r²SCAN run on ScZrCN (R3m) finished: elastic shear modulus = 162 GPa, modulus of elasticity = 387 GPa
r²SCAN run on SrAgHfTaO6 (P2_1) finished: elastic shear modulus = 81 GPa, modulus of elasticity = 209 GPa
r²SCAN+U run on barium copper niobium oxide Ba2CuNbO6 (Fm-3m) finished: elastic shear modulus = 86 GPa, modulus of elasticity = 217 GPa
r²SCAN run on tantalum molybdenum nitride Ta3Mo3N4 (Amm2) finished: elastic shear modulus = 185 GPa, modulus of elasticity = 467 GPa
r²SCAN run on zirconium niobium carbide ZrNbC2 (R-3m) finished: elastic shear modulus = 198 GPa, modulus of elasticity = 477 GPa; vs experiment: Zr0.5Nb0.5C (alloy, Fm-3m): Young's modulus 451 GPa (before irradiation)
r²SCAN+U run on FeSbO2F2 (C2/c) finished: elastic shear modulus = 52 GPa, modulus of elasticity = 125 GPa
r²SCAN run on tantalum oxide Ta6O7 (Fm-3m) finished: elastic shear modulus = 156 GPa, modulus of elasticity = 392 GPa
r²SCAN run on scandium germanide ScGe3 (Pm-3m) finished: elastic shear modulus = 21 GPa, modulus of elasticity = 59 GPa